titanium monosilicide in Pnma, interstitial phosphorus diffusion by RPBE on rescaled r2SCAN geometries (remark: not checked against measurements) → migration barrier for diffusion along [010] (without zero-point energy) 1.40 eV, migration barrier for diffusion along [010] (with zero-point energy from r2SCAN) 1.39 eV
nickel monosilicide in Pnma, interstitial phosphorus diffusion, stable configuration: substitutional P on the Si sublattice plus the ejected Si atom by PBEsol on rescaled r2SCAN geometries (remark: not checked against measurements; the lowest interstitial has a host atom off its site, which may take a high barrier to reach; in the undisturbed crystal it would dissolve less, bind to vacancies much more strongly and perhaps move faster; reaching this path from the most stable site may cost more) → migration barrier for diffusion along [010] (without zero-point energy) 1.40 eV, migration barrier for diffusion along [010] (with zero-point energy from r2SCAN) 1.39 eV
rhodium silicide in Pnma, interstitial chlorine diffusion, stable configuration: substitutional Cl on the Si sublattice plus the ejected Si atom by DFT-r2SCAN (remark: not checked against measurements; the small cell strains the saddle, raising its energy; one hop wasn't confirmed by a DFT saddle, so a barrier may be higher) → migration barrier for diffusion along [010] (without zero-point energy) 1.21 eV, migration barrier for diffusion along [010] (with zero-point energy) 1.19 eV